Calculated properties

Task: estimate the HSE06 hybrid DFT result for interstitial N in Y₃Al₅O₁₂ garnet (remark: this charge state isn't settled).
Answer: dNN(N–O) at q = +3 1.24 Å, dNN(N–O) at q = +2 1.33 Å, dNN(N–O) at q = 0 1.35 Å, dNN(N–O) at q = -1 1.47 Å and dNN(N–Al) at q = -3 1.78 Å

Task: estimate the DD-RSH-CAM result for interstitial N in tetragonal hafnia (remark: this charge state isn't settled).
Answer: dNN(N–O) at q = +5 1.21 Å, dNN(N–O) at q = +3 1.35 Å, dNN(N–O) at q = +1 1.39 Å, dNN(N–O) at q = 0 1.32 Å, dNN(N–O) at q = -1 1.44 Å and dNN(N–O) at q = -2 1.44 Å

Q: What does HSE06 hybrid DFT give for substitutional N on the O site in HZO (space group P1̄) (ordered alloy, Wyckoff 2i, site environment 1 Hf + 2 Zr + 1 O, d_avg = 2.20 Å)?
A: The dNN(N–O) at q = +1 is 1.48 Å, the magnitude of the N displacement from its lattice site for defect charge +1 is 0.57 Å, the dNN(N–Hf) at q = 0 is 2.11 Å, the magnitude of the N displacement from its lattice site for defect charge 0 is 0.04 Å, the dNN(N–Zr) at q = -1 is 2.00 Å and the magnitude of the N displacement from its lattice site for defect charge -1 is 0.03 Å.

Task: estimate the r2SCAN meta-GGA result for substitutional N on the O site in cubic yttria (space group Ia3̄).
Answer: dNN(N–O) at q = +3 1.28 Å, magnitude of the N displacement from its lattice site for defect charge +3 1.08 Å, dNN(N–O) at q = +2 1.38 Å and magnitude of the N displacement from its lattice site for defect charge +2 0.95 Å

Q: What does DD-RSH-CAM give for interstitial N in α-quartz silicon dioxide?
A: The dNN(N–O) at q = +3 is 1.04 Å, the dNN(N–O) at q = +2 is 1.10 Å, the dNN(N–O) at q = +1 is 1.16 Å, the dNN(N–O) at q = 0 is 1.29 Å, the dNN(N–O) at q = -1 is 1.41 Å and the dNN(N–Si) at q = -3 is 1.65 Å.

Task: estimate the HSE06 hybrid DFT result for interstitial N in rutile GeO2 (space group P42/mnm).
Answer: dNN(N–O) at q = +1 1.19 Å, dNN(N–O) at q = 0 1.28 Å and dNN(N–O) at q = -1 1.38 Å

Task: estimate the r2SCAN meta-GGA result for interstitial N in wurtzite BeO (space group P63mc) (remark: this charge state isn't settled).
Answer: dNN(N–O) at q = +2 1.17 Å, dNN(N–O) at q = 0 1.34 Å, dNN(N–O) at q = -1 1.41 Å and dNN(N–Be) at q = -3 1.65 Å

Task: estimate the r2SCAN meta-GGA result for interstitial N in ferroelectric LiTaO3 (space group R3c).
Answer: dNN(N–O) at q = +3 1.28 Å, dNN(N–O) at q = +2 1.35 Å, dNN(N–O) at q = -1 1.50 Å and dNN(N–Ta) at q = -3 2.06 Å

Q: What does r2SCAN meta-GGA give for interstitial N in ferroelectric LiNbO3 (space group R3c) (remark: this charge state isn't settled)?
A: The dNN(N–O) at q = +5 is 1.27 Å, the dNN(N–O) at q = +2 is 1.34 Å, the dNN(N–O) at q = 0 is 1.32 Å, the dNN(N–O) at q = -1 is 1.43 Å and the dNN(N–Li) at q = -3 is 2.06 Å.

Q: What does r2SCAN meta-GGA give for substitutional N on the O site in zirconium dioxide (space group P4₂/nmc) (remark: this charge state isn't settled)?
A: The dNN(N–O) at q = +2 is 1.38 Å and the magnitude of the N displacement from its lattice site for defect charge +2 is 1.25 Å.

Q: What does r2SCAN meta-GGA give for interstitial N in rutile SnO2 (space group P42/mnm)?
A: The dNN(N–O) at q = +3 is 1.29 Å, the dNN(N–O) at q = +2 is 1.35 Å, the dNN(N–O) at q = +1 is 1.23 Å and the dNN(N–O) at q = 0 is 1.33 Å.

Q: What does DD-RSH-CAM give for N on O's site in anatase TiO2 (space group I41/amd)?
A: The dNN(N–O) at q = +5 is 1.22 Å, the magnitude of the N displacement from its lattice site for defect charge +5 is 1.19 Å, the dNN(N–O) at q = +2 is 1.35 Å, the magnitude of the N displacement from its lattice site for defect charge +2 is 0.50 Å, the dNN(N–Ti) at q = -1 is 1.88 Å and the magnitude of the N displacement from its lattice site for defect charge -1 is 0.01 Å.

Task: estimate the r2SCAN meta-GGA result for interstitial N in ZnInGaO4 (space group R3m).
Answer: dNN(N–O) at q = +3 1.25 Å, dNN(N–O) at q = +2 1.35 Å, dNN(N–O) at q = +1 1.28 Å and dNN(N–O) at q = 0 1.34 Å